DFT results

* rock-salt CsI: r2SCAN+rVV10 net spin moment 0.00 μB per atom
* LaYAl₂O₆ (P2₁/m, No. 11): DD-r2SCANH with spin-orbit coupling DD-r²SCANH direct–fundamental gap difference Eg,dir − Eg 0.01 eV
* CuNbF₆ (C2/m, No. 12): DFT (r2SCAN) net spin moment 0.00 μB per atom
* Ga recoil in GaAs under −1% strain: PBEsol Born-Oppenheimer dynamics with relativistic knock-on kinematics min. incident e⁻ energy for displacement 197 keV
* NaCaScBr₆ (Fdd2, No. 43): r2SCAN+rVV10 volume 30.8 Å³ per atom
* chalcopyrite BeSiN₂: hybrid DFT (HSE06) calculated band-gap energy 4.87 eV
* Co₄Zn₅Ge₃ (P4mm, No. 99), (0 0 1) slab: RPBE (remark: relaxed again to a volume 9% larger than its try's) C adsorption energy (RPBE) 3.74 eV, CH₃ adsorption energy (RPBE) 0.60 eV, E_ads(C) − E_ads(CH₃) (RPBE) 3.14 eV
* Si: the Si(001) surface with 1 As, 2 B and 1 H added, structure bf86a5: PBEsol energy difference ΔE with respect to the starting configuration -3.77 eV